Relaxed structures from a DFT study of interstitial O at the threading screw (c-type) dislocation in AlN (P63mc)

They can include metastable forms and reference structures, such as a clean host or a free molecule. Learned potentials proposed many of the starting structures, and made any amorphous part.

The defect in the dipole's cell (Al336N336O, charge +2), relaxed in r2SCAN:
673
Lattice="17.0646 -18.8737 2.4891 20.2065 18.8737 -2.4891 0 0 9.9566" pbc="T T T"
N 26.642 11.675 -1.416
N 17.347 11.719 -1.304
N 15.76 14.441 -1.264
N 20.445 11.705 -1.188
N 23.548 11.691 -1.228
N 18.876 14.428 -1.059
Al 14.226 9.903 -1.009
N 21.995 14.406 -1.03
Al 26.67 9.875 -0.875
Al 15.799 7.232 -0.819
Al 25.118 7.182 -0.753
Al 17.34 9.906 -0.752
Al 15.766 12.59 -0.8
N 20.432 17.111 -0.767
Al 23.561 9.884 -0.688
Al 25.119 12.574 -0.67
Al 17.343 4.51 -0.557
Al 18.894 7.201 -0.644
Al 22.004 7.193 -0.622
Al 20.449 9.893 -0.644
Al 18.89 12.595 -0.596
Al 22.006 12.583 -0.56
Al 20.446 4.504 -0.471
Al 23.564 4.497 -0.53
Al 17.315 15.289 -0.449
Al 20.448 15.277 -0.361
Al 18.892 1.814 -0.237
Al 21.998 1.816 -0.233
N 34.449 1.802 -0.223
O 31.6 1.979 -0.123
N 4.924 4.509 -0.105
Al 1.828 0.881 0.108
Al 4.912 0.881 0.098
N 7.988 4.619 0.097
Al 14.109 -0.92 0.194
Al 26.424 -0.878 0.242
Al 36.015 0.872 0.178
N 9.34 2.078 0.175
N 32.88 4.526 0.225
Al 7.95 0.926 0.251
Al 32.917 0.881 0.284
Al 29.099 -0.906 0.354
N 9.603 7.215 0.403
Al 15.763 -3.577 0.489
Al 25.058 -3.599 0.507
N 29.057 0.984 0.504
Al 6.466 3.596 0.483
N 11.063 -4.505 0.598
N 11.164 4.513 0.588
N 11.16 9.902 0.55
N 29.752 -4.463 0.7
Al 11.07 1.499 0.672
N 29.748 4.422 0.668
Al 12.661 -3.527 0.821
Al 7.986 6.352 0.808
N 12.713 7.215 0.764
Al 26.594 -6.342 0.894
Al 28.046 -3.702 0.922
Al 31.397 3.566 0.9
Al 9.456 3.775 0.883
N 28.202 7.161 0.872
N 14.26 9.915 0.893
N 12.876 1.967 1.035
N 26.638 9.862 1.025
N 7.975 -4.491 1.057
N 26.645 4.454 1.117
N 14.283 4.562 1.097
N 15.818 7.223 1.083
N 25.093 7.17 1.145
N 17.357 9.919 1.147
N 15.798 12.633 1.097
Al 11.13 -6.285 1.177
N 9.56 -1.738 1.224
Al 11.122 6.309 1.169
N 23.545 9.888 1.213
N 25.091 12.588 1.232
Al 9.573 -8.992 1.316
Al 29.718 -6.28 1.287
N 17.345 4.481 1.343
Al 29.792 6.255 1.267
N 18.9 7.193 1.257
N 21.998 7.182 1.28
Al 12.674 9.002 1.326
N 20.45 9.9 1.257
N 18.9 12.619 1.302
N 21.996 12.601 1.34
N 4.897 -4.48 1.354
N 31.177 -1.701 1.422
N 20.443 4.476 1.431
N 23.55 4.463 1.373
N 17.338 15.33 1.442
Al 9.563 -3.619 1.511
N 6.428 -1.778 1.533
Al 28.227 8.966 1.461
Al 14.222 11.69 1.498
N 20.445 15.306 1.537
Al 8.016 -6.303 1.551
N 25.071 1.733 1.561
N 28.098 1.677 1.572
N 15.767 1.752 1.576
Al 28.212 3.58 1.58
Al 12.706 3.685 1.558
Al 14.238 6.349 1.579
Al 26.667 6.279 1.626
Al 15.787 9.012 1.633
Al 31.216 -3.622 1.71
N 3.345 -1.772 1.683
N 34.343 -1.722 1.698
N 18.876 1.771 1.664
N 21.98 1.767 1.669
Al 25.108 8.972 1.715
Al 26.655 11.642 1.666
Al 17.333 6.301 1.816
Al 18.891 8.995 1.808
Al 22.001 8.987 1.837
Al 17.336 11.697 1.771
Al 23.557 11.677 1.849
Al 15.769 14.382 1.803
Al 6.469 -3.613 1.92
Al 15.771 3.609 1.913
Al 25.105 3.583 1.946
Al 20.442 6.295 1.912
Al 23.555 6.286 1.855
Al 20.447 11.687 1.887
N 17.301 -0.929 1.986
N 20.43 -0.923 1.976
N 23.561 -0.937 2.013
N 1.802 0.921 2.008
N 4.907 0.927 2.003
Al 18.89 14.383 2.014
Al 22.006 14.374 2.046
Al 3.359 -3.604 2.089
N 29.818 -1.205 2.078
N 14.09 -0.976 2.114
N 7.953 0.939 2.116
N 35.949 0.927 2.074
Al 18.879 3.603 2.072
Al 21.989 3.599 2.082
N 26.7 -0.968 2.157
Al 7.885 -0.888 2.224
Al 10.669 -0.715 2.203
Al 14.133 0.947 2.184
N 32.718 1.002 2.196
N 18.882 -14.374 2.339
N 18.872 -3.609 2.253
N 21.991 -3.611 2.269
Al 4.898 -0.914 2.345
Al 29.507 0.64 2.251
Al 26.504 0.844 2.318
Al 17.309 0.911 2.332
Al 23.509 0.905 2.349
Al 20.457 17.064 2.31
N 15.77 -14.369 2.433
N 20.432 -6.292 2.434
N 15.75 -3.618 2.384
N 25.111 -3.625 2.412
Al 1.804 -0.911 2.397
Al 32.793 -0.868 2.381
Al 35.957 -0.908 2.424
Al 20.419 0.91 2.362
N 10.982 1.001 2.436
N 6.48 3.621 2.389
N 17.327 -11.684 2.516
N 20.435 -11.676 2.486
N 18.879 -8.986 2.518
N 17.32 -6.297 2.488
N 23.548 -6.299 2.533
N 23.529 -11.643 2.605
N 15.772 -8.997 2.63
N 21.985 -8.975 2.551
N 14.217 -11.669 2.694
N 25.104 -8.99 2.736
N 14.207 -6.34 2.687
N 12.633 -3.683 2.726
Al 15.736 -1.767 2.723
Al 18.865 -1.78 2.659
Al 21.981 -1.785 2.675
Al 3.367 1.782 2.686
N 9.559 3.701 2.742
N 8.031 6.331 2.708
N 26.651 -6.32 2.794
N 28.197 -3.704 2.807
Al 25.103 -1.803 2.797
Al 6.445 1.785 2.778
Al 34.419 1.793 2.824
N 31.306 3.634 2.811
Al 17.345 -15.291 2.888
Al 20.438 -15.294 2.862
N 12.643 -8.998 2.884
Al 20.425 -4.476 2.907
Al 18.89 -12.592 3.037
N 11.085 -11.696 2.995
Al 17.325 -4.476 2.962
Al 23.528 -4.484 2.991
Al 9.5 1.854 3.045
Al 4.919 4.487 2.971
Al 14.26 -15.284 3.059
Al 15.793 -12.584 3.14
Al 21.98 -12.585 3.081
Al 17.341 -9.891 3.144
Al 20.432 -9.884 3.107
Al 18.882 -7.18 3.067
Al 21.974 -7.176 3.095
N 11.081 -6.308 3.078
Al 28.299 -1.914 3.086
N 11.164 6.287 3.069
Al 23.517 -9.869 3.223
N 9.535 -9.002 3.214
Al 15.792 -7.198 3.191
N 29.784 -6.263 3.191
Al 14.239 -4.537 3.172
Al 7.984 4.526 3.228
N 29.746 6.275 3.169
N 12.714 8.985 3.226
Al 14.24 -9.879 3.325
Al 25.067 -7.198 3.278
Al 26.6 -4.523 3.278
Al 12.722 -1.96 3.314
Al 32.915 4.542 3.264
Al 12.697 -12.562 3.385
N 9.42 -3.729 3.38
N 28.195 8.971 3.362
N 14.268 11.688 3.395
Al 26.635 -9.874 3.477
Al 12.679 -7.201 3.475
N 7.955 -6.338 3.452
Al 31.428 1.942 3.459
N 12.673 3.529 3.455
N 28.111 3.647 3.472
N 14.253 6.282 3.473
N 26.622 6.295 3.528
Al 9.569 7.197 3.474
N 15.809 8.989 3.531
Al 11.125 -9.898 3.62
Al 28.183 -7.187 3.594
N 31.298 -3.487 3.599
N 25.085 8.979 3.616
Al 11.124 9.891 3.63
N 26.635 11.66 3.567
Al 11.099 -4.516 3.664
Al 11.079 4.503 3.686
Al 29.755 4.506 3.746
N 17.349 6.277 3.715
N 18.902 8.987 3.708
N 21.996 8.984 3.739
N 17.36 11.697 3.669
N 23.548 11.693 3.75
N 15.819 14.402 3.692
Al 9.567 -7.214 3.834
Al 29.709 -4.514 3.817
N 6.426 -3.581 3.83
N 10.96 -1.375 3.798
N 15.787 3.568 3.804
N 20.444 6.278 3.811
N 23.538 6.271 3.757
N 20.452 11.696 3.788
N 29.7 1.131 3.921
N 25.074 3.556 3.852
Al 12.665 7.195 3.854
Al 28.217 7.19 3.942
N 18.906 14.405 3.914
N 22.007 14.403 3.947
N 3.336 -3.576 3.988
N 18.884 3.576 3.97
N 21.981 3.571 3.981
Al 14.227 9.887 3.974
N 7.902 -0.87 4.072
N 14.124 0.867 4.099
Al 26.664 9.868 4.106
Al 7.967 -4.6 4.173
Al 9.286 -2.059 4.204
N 4.88 -0.88 4.244
N 26.534 0.831 4.165
N 17.306 0.878 4.224
N 23.506 0.871 4.244
Al 27.982 1.946 4.24
Al 14.199 4.492 4.15
Al 26.617 4.554 4.219
Al 15.777 7.196 4.16
Al 25.097 7.202 4.227
Al 17.339 9.887 4.225
Al 15.788 12.57 4.174
N 20.469 17.103 4.21
N 1.792 -0.881 4.295
N 35.951 -0.875 4.316
N 32.794 -0.823 4.264
N 20.419 0.88 4.259
Al 12.458 1.767 4.256
Al 18.884 7.192 4.333
Al 20.447 9.887 4.334
Al 23.555 9.889 4.291
Al 25.12 12.576 4.308
Al 4.903 -4.509 4.432
Al 17.312 4.498 4.418
Al 23.536 4.498 4.448
Al 21.995 7.192 4.356
Al 18.899 12.579 4.381
Al 22.009 12.581 4.419
Al 20.429 4.5 4.507
Al 17.355 15.257 4.521
Al 31.291 -1.861 4.563
N 15.803 -1.824 4.618
N 18.893 -1.81 4.557
N 22.01 -1.812 4.573
N 3.388 1.808 4.585
Al 15.704 1.805 4.596
Al 20.465 15.27 4.616
Al 6.436 -1.812 4.67
N 25.163 -1.823 4.688
Al 34.392 -1.8 4.743
N 6.524 1.808 4.679
Al 18.854 1.809 4.734
Al 25.041 1.807 4.687
N 34.455 1.824 4.717
N 17.322 -15.263 4.788
N 20.434 -15.264 4.762
N 20.445 -4.496 4.808
Al 3.353 -1.812 4.767
Al 21.963 1.808 4.752
N 18.884 -12.578 4.936
N 17.332 -4.505 4.861
N 23.573 -4.499 4.895
N 9.707 1.858 4.903
N 4.947 4.499 4.873
N 14.21 -15.255 4.955
N 15.77 -12.574 5.04
N 21.993 -12.569 4.982
N 17.334 -9.894 5.044
N 20.44 -9.881 5.008
N 18.886 -7.192 4.967
N 21.999 -7.184 4.995
N 28.444 -1.816 4.956
Al 20.44 -0.884 5.049
N 23.548 -9.871 5.122
N 15.789 -7.226 5.089
N 14.265 -4.616 5.068
N 12.91 -2.076 5.147
Al 17.344 -0.881 5.057
Al 23.558 -0.887 5.077
Al 1.84 0.883 5.084
Al 4.948 0.879 5.086
Al 36.024 0.888 5.135
N 8.064 4.518 5.118
Al 17.333 -17.086 5.203
N 14.215 -9.878 5.223
N 25.116 -7.195 5.175
N 26.704 -4.505 5.169
Al 14.303 -0.925 5.22
Al 26.766 -0.94 5.157
Al 8.138 0.921 5.181
N 32.927 4.622 5.156
N 12.66 -12.544 5.274
Al 18.888 -3.577 5.332
Al 21.992 -3.581 5.346
N 31.586 2.082 5.297
Al 18.891 -14.391 5.417
N 26.674 -9.879 5.376
N 12.649 -7.21 5.376
Al 32.997 0.922 5.38
N 9.616 7.2 5.371
Al 15.797 -14.384 5.517
N 11.093 -9.897 5.521
N 28.244 -7.189 5.492
Al 20.435 -6.275 5.513
Al 15.79 -3.593 5.45
Al 25.101 -3.589 5.509
Al 6.489 3.58 5.477
N 11.16 9.89 5.529
Al 17.346 -11.689 5.595
Al 20.436 -11.684 5.564
Al 18.889 -8.981 5.595
Al 21.98 -8.974 5.632
Al 17.342 -6.282 5.562
Al 23.536 -6.281 5.614
N 11.086 -4.508 5.563
Al 11.181 -1.498 5.648
N 11.184 4.507 5.579
N 29.746 4.495 5.644
Al 23.52 -11.668 5.693
Al 15.802 -8.997 5.711
N 9.537 -7.21 5.735
N 29.838 -4.497 5.698
Al 14.249 -11.667 5.769
Al 25.083 -8.986 5.814
Al 14.268 -6.347 5.78
Al 29.863 1.531 5.76
Al 9.588 3.53 5.804
Al 8.025 6.295 5.779
N 12.709 7.201 5.75
N 28.19 7.193 5.845
Al 26.639 -6.297 5.864
Al 12.797 -3.772 5.855
Al 28.217 -3.556 5.861
N 14.261 9.9 5.872
Al 12.681 -8.994 5.961
N 9.373 -1.964 6.016
Al 31.463 3.815 5.952
N 14.27 4.494 6.033
N 26.644 9.892 6.006
Al 11.129 -11.681 6.076
Al 11.128 -6.304 6.141
N 7.964 -4.557 6.077
N 28.049 1.922 6.088
N 26.601 4.537 6.118
N 15.811 7.201 6.056
N 25.082 7.202 6.128
N 17.362 9.898 6.125
N 15.827 12.583 6.075
N 12.685 1.741 6.197
Al 11.119 6.287 6.159
Al 29.783 6.312 6.248
N 18.901 7.19 6.234
N 20.452 9.899 6.235
N 23.545 9.901 6.192
N 25.102 12.603 6.208
Al 9.574 -8.997 6.291
Al 29.738 -6.291 6.287
N 4.9 -4.475 6.332
N 17.343 4.485 6.321
N 23.537 4.476 6.349
N 21.995 7.188 6.257
Al 12.675 8.99 6.305
N 18.908 12.607 6.283
N 22.003 12.604 6.319
N 31.394 -1.751 6.406
N 20.441 4.48 6.409
Al 28.228 8.992 6.441
N 17.362 15.304 6.425
Al 9.543 -3.682 6.536
N 15.814 1.781 6.5
Al 12.684 3.621 6.487
Al 14.231 6.304 6.532
Al 14.229 11.678 6.469
N 20.458 15.302 6.516
Al 8.011 -6.346 6.554
N 6.48 -1.75 6.566
N 34.445 -1.769 6.644
N 18.888 1.776 6.636
N 25.064 1.763 6.572
Al 28.179 3.69 6.553
Al 26.655 6.331 6.628
Al 15.785 8.995 6.606
Al 26.677 11.682 6.644
Al 31.308 -3.647 6.69
N 3.369 -1.77 6.668
N 21.983 1.774 6.652
Al 25.11 8.998 6.698
Al 17.334 6.301 6.794
Al 23.551 6.298 6.833
Al 18.895 8.989 6.787
Al 22.004 8.992 6.816
Al 17.349 11.673 6.751
Al 23.566 11.688 6.827
Al 15.811 14.322 6.787
Al 6.478 -3.608 6.899
N 20.441 -0.921 6.949
Al 15.776 3.614 6.89
Al 25.095 3.614 6.933
Al 20.443 6.297 6.89
Al 20.455 11.685 6.866
N 17.341 -0.927 6.962
N 23.552 -0.927 6.972
N 1.839 0.92 6.984
N 4.954 0.928 6.981
N 36.021 0.924 7.036
Al 18.882 3.606 7.046
Al 18.906 14.374 6.994
Al 22.02 14.376 7.025
N 17.342 -17.059 7.099
Al 3.368 -3.603 7.071
N 26.735 -1.004 7.074
N 14.297 -0.938 7.086
Al 26.617 0.906 7.147
N 8.161 0.976 7.101
Al 21.988 3.605 7.062
N 18.885 -3.609 7.233
N 21.998 -3.612 7.247
Al 8.118 -0.947 7.171
Al 30.147 -0.713 7.171
Al 11.575 0.72 7.177
Al 14.359 0.89 7.194
N 33.004 0.893 7.246
N 18.893 -14.374 7.317
Al 4.94 -0.911 7.327
Al 17.344 0.914 7.305
Al 20.429 0.913 7.339
Al 23.521 0.912 7.33
Al 20.473 17.061 7.288
N 15.783 -14.363 7.416
N 20.438 -6.296 7.413
N 15.772 -3.619 7.356
N 25.111 -3.628 7.406
N 11.269 -0.996 7.409
Al 1.831 -0.912 7.376
Al 32.979 -0.941 7.395
Al 36.008 -0.912 7.393
N 6.502 3.618 7.373
N 17.336 -11.68 7.495
N 20.445 -11.682 7.465
N 18.885 -8.988 7.496
N 21.994 -8.986 7.531
N 17.329 -6.299 7.463
N 23.55 -6.304 7.512
N 29.987 1.039 7.544
N 23.553 -11.676 7.588
N 15.781 -8.988 7.61
Al 18.884 -1.78 7.64
Al 21.978 -1.783 7.646
N 14.236 -11.639 7.667
N 25.106 -9.004 7.71
N 14.223 -6.326 7.681
N 12.691 -3.697 7.714
N 28.21 -3.727 7.743
Al 15.806 -1.783 7.744
Al 25.066 -1.784 7.722
Al 3.399 1.782 7.659
Al 6.518 1.768 7.713
N 9.616 3.685 7.709
N 8.043 6.34 7.67
Al 20.452 -15.295 7.84
N 26.653 -6.35 7.753
Al 34.536 1.792 7.837
N 31.369 3.712 7.809
Al 17.354 -15.288 7.869
N 12.648 -8.985 7.862
Al 17.337 -4.481 7.937
Al 20.431 -4.48 7.886
Al 14.258 -15.261 8.024
Al 18.896 -12.592 8.015
N 11.093 -11.671 7.98
Al 18.887 -7.183 8.046
N 11.086 -6.281 8.043
Al 23.524 -4.489 7.976
Al 12.751 -1.85 8.016
Al 31.544 1.883 8.026
Al 4.931 4.48 7.952
Al 15.8 -12.574 8.115
Al 21.99 -12.595 8.063
Al 17.346 -9.888 8.124
Al 20.436 -9.888 8.086
Al 21.978 -7.184 8.073
N 11.168 6.309 8.06
N 29.752 6.279 8.148
Al 23.526 -9.891 8.199
N 9.538 -8.978 8.193
Al 15.803 -7.193 8.177
Al 25.067 -7.213 8.25
N 29.779 -6.287 8.185
Al 26.601 -4.562 8.22
Al 14.268 -4.52 8.199
Al 27.997 -2.004 8.214
Al 8.013 4.539 8.157
N 12.715 9 8.204
Al 14.249 -9.859 8.305
Al 9.528 1.962 8.298
Al 32.954 4.547 8.29
N 28.197 8.969 8.341
Al 12.726 -12.507 8.366
Al 12.683 -7.187 8.448
N 7.995 -6.277 8.449
N 9.574 -3.525 8.434
N 28.248 3.536 8.438
N 12.826 3.73 8.357
N 14.292 6.339 8.433
N 14.255 11.708 8.367
Al 26.635 -9.89 8.453
N 26.655 6.257 8.524
Al 9.57 7.201 8.457
N 15.816 9.015 8.507
Al 11.129 -9.875 8.602
Al 28.178 -7.201 8.577
N 31.398 -3.661 8.558
Al 11.151 4.518 8.645
N 25.096 8.973 8.597
Al 11.121 9.889 8.608
Al 11.171 -4.497 8.661
N 29.768 -1.386 8.725
Al 29.823 4.503 8.722
N 17.36 6.29 8.696
N 23.547 6.271 8.733
N 18.903 8.997 8.689
N 21.998 8.986 8.718
Al 9.584 -7.19 8.826
Al 29.727 -4.515 8.765
N 6.457 -3.565 8.79
N 11.287 1.374 8.776
Al 28.508 1.688 8.818
N 15.819 3.583 8.8
N 25.105 3.57 8.823
N 20.451 6.282 8.79
Al 12.682 7.213 8.82
N 18.905 3.58 8.946
Al 28.232 7.185 8.931
N 3.355 -3.574 8.97
N 14.342 0.871 9.042
N 22 3.579 8.961
Al 8.049 -4.488 9.131
N 8.122 -0.866 9.086
N 26.731 0.9 9.051
Al 14.281 4.6 9.149
Al 9.794 -1.765 9.241
N 4.935 -0.878 9.22
N 17.362 0.88 9.204
N 20.447 0.884 9.237
N 23.558 0.886 9.222
Al 12.961 2.06 9.179
Al 26.702 4.468 9.181
N 1.811 -0.884 9.275
N 32.845 -0.923 9.284
N 35.965 -0.885 9.295
Al 4.933 -4.495 9.408
Al 31.347 -1.991 9.41
N 18.855 -1.807 9.54
N 21.951 -1.81 9.547
Al 6.543 -1.804 9.585
N 15.721 -1.808 9.646
N 24.981 -1.819 9.616
N 3.364 1.81 9.559
N 6.448 1.825 9.609
Al 15.811 1.813 9.637
Al 25.159 1.814 9.599
N 20.449 -15.264 9.739
Al 3.388 -1.81 9.737
N 17.338 -15.263 9.769
N 17.304 -4.497 9.84
N 20.423 -4.497 9.786
Al 34.427 -1.829 9.755
N 14.229 -15.259 9.93
N 18.886 -12.575 9.915
N 18.873 -7.188 9.947
N 23.532 -4.511 9.873
N 12.536 -1.856 9.875
N 15.775 -12.567 10.016
N 21.996 -12.576 9.962
N 17.326 -9.884 10.023
N 20.435 -9.883 9.986
N 21.984 -7.19 9.973
N 27.749 -2.068 10.019
Al 17.3 -0.877 10.047
Al 20.403 -0.879 10.031
N 23.54 -9.88 10.096
N 15.764 -7.194 10.074
N 25.086 -7.226 10.149
N 26.605 -4.611 10.115
N 14.184 -4.515 10.09
Al 23.465 -0.869 10.061
Al 17.372 -17.088 10.18
N 14.213 -9.868 10.204
N 12.68 -12.541 10.265
N 12.635 -7.198 10.346
Al 18.867 -3.575 10.31
Al 21.966 -3.58 10.326
Al 18.903 -14.389 10.395
N 26.669 -9.881 10.355
Al 15.81 -14.377 10.488
Al 20.438 -11.685 10.542
N 11.094 -9.89 10.5
N 28.221 -7.195 10.478
Al 17.329 -6.274 10.545
Al 20.425 -6.275 10.491
Al 17.347 -11.683 10.573
Al 18.885 -8.979 10.574
Al 21.975 -8.977 10.608
Al 23.52 -6.29 10.589
Al 23.524 -11.673 10.663
Al 15.793 -8.977 10.691
N 9.539 -7.2 10.723
Al 14.259 -11.657 10.754
Al 25.07 -9.001 10.792
Al 14.227 -6.291 10.753
Al 12.68 -8.981 10.94
Al 11.137 -11.677 11.053
N 17.328 -17.067 12.082
